Simulation summary

When 3L MoS2/WS2/WS2 (bottom → top, AbA CaC AbA) (sites lettered from the bottom, anions in capitals, strained to a common lattice) is calculated with optB86b-vdW (remark: not checked against measurements; this method probably binds layers somewhat too strongly), the interlayer binding energy (per interface) is 25.02 meV/Å².
When a bilayer of GaSe-type Ga2SeTe (Se-Ga-Ga-Te from the bottom) on SnSe2 sliding from AbC AccA to AbC BaaB stacking (sites lettered from the bottom, anions in capitals, strained to a common lattice) is calculated with r2SCAN+rVV10 (remark: not checked against measurements), the interlayer binding energy (in AbC AccA stacking) is 15.21 meV/Å², the sliding barrier (out of AbC AccA stacking) is 17.63 meV per unit cell, the sliding barrier per area (out of AbC AccA stacking) is 1.363 meV/Å² and the sliding barrier (out of AbC BaaB stacking) is 15.65 meV per unit cell.
We ran rev-vdW-DF2 on a 3-layer stack of MoSi2N4 in AbBcBbA CaAbAaC AbBcBbA stacking (sites lettered from the bottom, anions in capitals) (remark: not checked against measurements; this method probably binds layers somewhat too strongly) and found that its interlayer binding energy (per interface) is 22.91 meV/Å².
We ran DFT-LDA on a bilayer of MoSiGeN4 (N-Ge-N-Mo-N-Si-N from the bottom) on MoSiGeN4 (N-Si-N-Mo-N-Ge-N from the bottom) sliding from AbBcBbA BcCaCcB to AbBcBbA CaAbAaC stacking (sites lettered from the bottom, anions in capitals) (remark: not checked against measurements; the LDA lacks long-range dispersion) and found that its interlayer binding energy is 9.43 meV/Å².
We ran DFT-LDA on a parallel bilayer of MgBr2 on GaSe sliding from AbbA BcA to AbbA CaB stacking (sites lettered from the bottom, anions in capitals, strained to a common lattice) (remark: not checked against measurements; the LDA lacks long-range dispersion) and found that its interlayer binding energy (in AbbA BcA stacking) is 7.63 meV/Å².
When a bilayer of ZrSSe (S-Zr-Se from the bottom) sliding from AbC AcB to AbC BaC stacking (sites lettered from the bottom, anions in capitals) is calculated with DFT-LDA (remark: not checked against measurements; the LDA lacks long-range dispersion), the interlayer binding energy (in AbC BaC stacking) is 11.62 meV/Å².
We ran r2SCAN+rVV10 on a parallel bilayer of CdI2-type PbCl2 sliding from AbC AbC to AbC BcA stacking (sites lettered from the bottom, anions in capitals) (remark: not checked against measurements) and found that its interlayer binding energy (in AbC BcA stacking) is 11.47 meV/Å², its sliding barrier (out of AbC BcA stacking) is 43.58 meV per unit cell, its sliding barrier per area (out of AbC BcA stacking) is 2.719 meV/Å², its sliding barrier (out of AbC AbC stacking) is 15.25 meV per unit cell and its peak interlayer shear stress (out of AbC BcA stacking) is 518 MPa.
We ran rev-vdW-DF2 on a bilayer of GaSe-type GaInS2 (S-Ga-In-S from the bottom) on PtSe2 sliding from AbC AbbA to AbC BccB stacking (sites lettered from the bottom, anions in capitals, strained to a common lattice) (remark: not checked against measurements; sensitive to the choice of valence shells) and found that its interlayer binding energy (in AbC AbbA stacking) is 17.64 meV/Å², its sliding barrier (out of AbC AbbA stacking) is 25.81 meV per unit cell, its sliding barrier per area (out of AbC AbbA stacking) is 2.150 meV/Å², its sliding barrier (out of AbC BccB stacking) is 12.43 meV per unit cell and its peak interlayer shear stress (out of AbC AbbA stacking) is 498 MPa.
We ran optB86b-vdW on MgCl2 on PtSe2 (antiparallel heterobilayer, AbC AcB → AbC BaC sliding) (sites lettered from the bottom, anions in capitals, strained to a common lattice) (remark: not checked against measurements; sensitive to the choice of valence shells) and found that its interlayer binding energy (in AbC BaC stacking) is 16.82 meV/Å², its sliding barrier (out of AbC BaC stacking) is 12.49 meV per unit cell, its sliding barrier per area (out of AbC BaC stacking) is 1.065 meV/Å², its sliding barrier (out of AbC AcB stacking) is 11.21 meV per unit cell and its peak interlayer shear stress (out of AbC BaC stacking) is 245 MPa.
We ran optB86b-vdW on single-layer GaS topped by a parallel MgCl2 monolayer that slides to take the stacking sequence from AbbA BcA to AbbA CaB (sites lettered from the bottom, anions in capitals, strained to a common lattice) (remark: not checked against measurements; this method probably binds layers somewhat too strongly) and found that its interlayer binding energy (in AbbA CaB stacking) is 17.17 meV/Å², its sliding barrier (out of AbbA CaB stacking) is 11.00 meV per unit cell, its sliding barrier per area (out of AbbA CaB stacking) is 0.978 meV/Å² and its sliding barrier (out of AbbA BcA stacking) is 10.68 meV per unit cell.
When a SnS2-supported PtSSe layer (S-Pt-Se bottom to top) under the AbC AbC → AbC BcA sliding transition (sites lettered from the bottom, anions in capitals, strained to a common lattice) is calculated with r2SCAN+rVV10 (remark: not checked against measurements), the interlayer binding energy (in AbC AbC stacking) is 17.78 meV/Å², the sliding barrier (out of AbC AbC stacking) is 20.78 meV per unit cell, the sliding barrier per area (out of AbC AbC stacking) is 1.821 meV/Å², the sliding barrier (out of AbC BcA stacking) is 19.75 meV per unit cell and the peak interlayer shear stress (out of AbC AbC stacking) is 454 MPa.
We ran rev-vdW-DF2 on multilayer MoSe2 with 5 layers in AbA–BcB–AbA–BcB–AbA registry (sites lettered from the bottom, anions in capitals) (remark: not checked against measurements; sensitive to the choice of valence shells) and found that its interlayer binding energy (per interface) is 22.60 meV/Å².
When a bilayer of GaSe-type GaInS2 (S-Ga-In-S from the bottom) sliding from AbbA BaaB to AbbA CbbC stacking (sites lettered from the bottom, anions in capitals) is calculated with rev-vdW-DF2 (remark: not checked against measurements; this method probably binds layers somewhat too strongly), the interlayer binding energy (in AbbA CbbC stacking) is 15.79 meV/Å², the sliding barrier (out of AbbA CbbC stacking) is 15.99 meV per unit cell, the sliding barrier per area (out of AbbA CbbC stacking) is 1.324 meV/Å² and the sliding barrier (out of AbbA BaaB stacking) is 14.38 meV per unit cell.
We ran optB86b-vdW on a 5-layer stack of BN in Ab Ba Ac Ba Ab stacking (sites lettered from the bottom, anions in capitals) (remark: not checked against measurements; this method probably binds layers somewhat too strongly) and found that its interlayer binding energy (per interface) is 25.47 meV/Å².
We ran optB86b-vdW on a parallel bilayer of WS2 sliding from AbA BcB to AbA CaC stacking (at -4% biaxial strain, sites lettered from the bottom, anions in capitals) (remark: not checked against measurements; this method probably binds layers somewhat too strongly) and found that its interlayer binding energy is 25.60 meV/Å², its sliding barrier is 12.20 meV per unit cell and its sliding barrier per area is 1.523 meV/Å².
We ran DFT-LDA on a MoS2 stack of 6 layers with layer stacking AbA BcB CaC AbA BcB AbA, sites lettered from the bottom (sites lettered from the bottom, anions in capitals) (remark: not checked against measurements; the LDA lacks long-range dispersion) and found that its interlayer binding energy (per interface) is 12.57 meV/Å².